First-principles data

Within PBEsol ΔSCF on r²SCAN+rVV10 geometries, a surface Ni atom (bonded to 4 Si, and to Cl and Mo of the adsorbate; 0.3 Å above the adsorbate-free surface's top heavy atom) beside intact adsorbed MoOCl4 on clean (010)-oriented NiSi surface (Pnma convention, b shorter than a and c) (adsorption density 0.89 nm⁻²) (remark: its lab check passed, but had no case like this; the thin slab distorts; the surface is metastable, as it has a lower form; its calibration, in a metal, may not carry over; at best metastable, as a reacted form is lower) is found to have a Ni 2p3/2 BE (vs. E$_{F}$, one-point calibration to experiment) of 852.94 eV.

A surface Ni atom (bonded to 6 Al and 4 Ni, and to B of the adsorbate; 0.1 Å below the adsorbate-free surface's top heavy atom) beside intact adsorbed BCl3 on bare NiAl(110) (coverage 1.08 per nm²) was studied in PBEsol ΔSCF on r²SCAN+rVV10 geometries (remark: its lab check passed, but had no case like this), where its Ni 2p3/2 BE (vs. E$_{F}$, one-point calibration to experiment) equals 853.18 eV and its XPS chemical shift of Ni 2p3/2 from the substrate component equals 0.30 eV.